[rev-vdW-DF2] reaction Rh(C2H4)2(Cp)* → Rh(cyclo[CCHCHCHCH])(C2H4)2* + H* on Rh(111) precovered with 12.7 H per nm², lateral cell area: 1.57 nm²: stretched C-H bond length in the TS geometry (bond breaking) = 1.56 angstrom, transition-state imaginary-mode wavenumber with immobile slab atoms, sign dropped = 633 cm^-1, Bader charge on the adsorbate in the transition state (net) = 0.16 e, ΔZPE‡ (forward) = -0.14 eV
[rev-vdW-DF2] elementary step CH3CH(CH3)CH3* + * → CH3C(CH3)CH3* + H* on Ru(10-11): stretched C-H bond length in the TS geometry (bond breaking) = 1.53 angstrom, transition-state imaginary-mode wavenumber with immobile slab atoms, sign dropped = 857 cm^-1, Bader charge on the adsorbate in the transition state (net) = -0.11 e, ΔZPE‡ (forward) = -0.13 eV
[rev-vdW-DF2] CH3N(CH3)CH2CHN(CH)CH3* → CH3N(CH3)CH2CHN(C)CH3* + H* on Al/Co-terminated CoAl(110): stretched C-H bond length in the TS geometry (bond breaking) = 1.40 angstrom, transition-state imaginary-mode wavenumber with immobile slab atoms, sign dropped = 294 cm^-1, Bader charge on the adsorbate in the transition state (net) = -0.88 e, ΔZPE‡ (forward) = -0.16 eV
[rev-vdW-DF2] reaction CH2CCH* + O* → CHCCH* + OH* on the W(110) surface: stretched C-H bond length in the TS geometry (bond breaking) = 1.57 angstrom, d_TS(H-O), forming bond = 1.11 angstrom, transition-state imaginary-mode wavenumber with immobile slab atoms, sign dropped = 842 cm^-1, Bader charge on the adsorbate in the transition state (net) = -2.16 e, ΔZPE‡ (forward) = -0.15 eV
[rev-vdW-DF2] elementary step *CH2NH → *CHNH + *H on tetragonal-phase MoSi2(110) with mixed Mo/Si termination: stretched C-H bond length in the TS geometry (bond breaking) = 1.82 angstrom, transition-state imaginary-mode wavenumber with immobile slab atoms, sign dropped = 704 cm^-1, Bader charge on the adsorbate in the transition state (net) = -1.69 e, ΔZPE‡ (forward) = -0.15 eV
[rev-vdW-DF2] CH3O(ads) → HCHO(ads) + H(ads) on Si-terminated NiSi2(111) (remark: the barrier may be too low, as DFT didn't follow the whole path): stretched C-H bond length in the TS geometry (bond breaking) = 2.14 angstrom, transition-state imaginary-mode wavenumber with immobile slab atoms, sign dropped = 285 cm^-1, Bader charge on the adsorbate in the transition state (net) = -0.97 e, ΔZPE‡ (forward) = -0.19 eV
[rev-vdW-DF2] CH3CH2CHC(ads) → CH3CHCHC(ads) + H(ads) on Al-terminated RuAl(100): stretched C-H bond length in the TS geometry (bond breaking) = 1.84 angstrom, transition-state imaginary-mode wavenumber with immobile slab atoms, sign dropped = 381 cm^-1, Bader charge on the adsorbate in the transition state (net) = -1.94 e, ΔZPE‡ (forward) = -0.16 eV
[rev-vdW-DF2] the reaction CH3O* → HCHO* + H* on Ni/Si-terminated NiSi(111): stretched C-H bond length in the TS geometry (bond breaking) = 1.67 angstrom, transition-state imaginary-mode wavenumber with immobile slab atoms, sign dropped = 1000 cm^-1, Bader charge on the adsorbate in the transition state (net) = -1.08 e, ΔZPE‡ (forward) = -0.19 eV
[rev-vdW-DF2] reaction Ta((CH3)3CN)* → Ta(CH3C(CH2)(CH3)N)* + H* on Al-terminated Al3Ta(110) (remark: the barrier may be too low, as DFT didn't follow the whole path): stretched C-H bond length in the TS geometry (bond breaking) = 1.51 angstrom, transition-state imaginary-mode wavenumber with immobile slab atoms, sign dropped = 1034 cm^-1, Bader charge on the adsorbate in the transition state (net) = -1.47 e, ΔZPE‡ (forward) = -0.16 eV
[rev-vdW-DF2] reaction CHCCHCHCC* + O* → CCCHCHCC* + OH* on the Mo(110) surface: stretched C-H bond length in the TS geometry (bond breaking) = 1.54 angstrom, d_TS(H-O), forming bond = 1.25 angstrom, transition-state imaginary-mode wavenumber with immobile slab atoms, sign dropped = 1588 cm^-1, Bader charge on the adsorbate in the transition state (net) = -3.27 e, ΔZPE‡ (forward) = -0.15 eV
[rev-vdW-DF2] reaction CH3CHC(O)CHCHCHC* + O* → CH3CHC(O)CCHCHC* + OH* on the Ir(111) surface: stretched C-H bond length in the TS geometry (bond breaking) = 1.38 angstrom, d_TS(H-O), forming bond = 1.25 angstrom, transition-state imaginary-mode wavenumber with immobile slab atoms, sign dropped = 1428 cm^-1, Bader charge on the adsorbate in the transition state (net) = -1.31 e, ΔZPE‡ (forward) = -0.17 eV
[rev-vdW-DF2] the reaction Ti(CH3CH(CH2)CH3)Br3* → Ti(CH3C(CH2)CH3)Br3* + H* on Al-terminated Al3Ti(110) (remark: further bonds break past the saddle): stretched C-H bond length in the TS geometry (bond breaking) = 1.53 angstrom, transition-state imaginary-mode wavenumber with immobile slab atoms, sign dropped = 495 cm^-1, Bader charge on the adsorbate in the transition state (net) = -1.42 e, ΔZPE‡ (forward) = -0.14 eV
[rev-vdW-DF2] reaction CH3N(CH)CHCHN(CH2)CH2(a) → CH3N(C)CHCHN(CH2)CH2(a) + H(a) on δ-Ni2Si(100), Ni termination, b < a < c axis convention: stretched C-H bond length in the TS geometry (bond breaking) = 1.83 angstrom, transition-state imaginary-mode wavenumber with immobile slab atoms, sign dropped = 571 cm^-1, Bader charge on the adsorbate in the transition state (net) = -0.82 e, ΔZPE‡ (forward) = -0.16 eV
[rev-vdW-DF2] CH2CCH* → CHCCH* + H* on Co/Si-terminated CoSi2(110): stretched C-H bond length in the TS geometry (bond breaking) = 1.76 angstrom, transition-state imaginary-mode wavenumber with immobile slab atoms, sign dropped = 708 cm^-1, Bader charge on the adsorbate in the transition state (net) = -2.05 e, ΔZPE‡ (forward) = -0.20 eV
[rev-vdW-DF2] reaction CH* → C* + H* on Ru/Si-terminated CsCl-type RuSi(110) (remark: the surface itself rearranges): stretched C-H bond length in the TS geometry (bond breaking) = 1.75 angstrom, transition-state imaginary-mode wavenumber with immobile slab atoms, sign dropped = 697 cm^-1, Bader charge on the adsorbate in the transition state (net) = -1.14 e, ΔZPE‡ (forward) = -0.13 eV
[rev-vdW-DF2] dissociation of cyclo[CH2CH2CH2CH2CH2CH2]* into cyclo[CH2CH2CH2CH2CH2CH]* and H* on Si-terminated C54-TiSi2(111): stretched C-H bond length in the TS geometry (bond breaking) = 1.82 angstrom, transition-state imaginary-mode wavenumber with immobile slab atoms, sign dropped = 234 cm^-1, Bader charge on the adsorbate in the transition state (net) = -0.59 e, ΔZPE‡ (forward) = -0.15 eV